Simulation summary

Compound	Symmetry	Theory	Formation energy difference (RPA − DFT) [eV per atom]
monoclinic S2Sc3Se2	C2/m	derived from ABINIT (r2SCAN) and from the RPA on formation and cohesion (on r2SCAN's orbitals)	0.059
cubic PdSn	Pm-3m	derived from VASP (r2SCAN) and from the RPA on formation and cohesion (on r2SCAN's orbitals)	-0.14
tetragonal LaScSi	I4/mmm	derived from VASP (r2SCAN) and from the RPA on formation and cohesion (on r2SCAN's orbitals)	0.069
cubic Laves phase Al2La	-	derived from ABINIT (r2SCAN) and from the RPA on formation and cohesion (on r2SCAN's orbitals)	0.006
tetragonal SbSc4Te4	I4/m	derived from VASP (r2SCAN) and from the RPA on formation and cohesion (on r2SCAN's orbitals)	0.053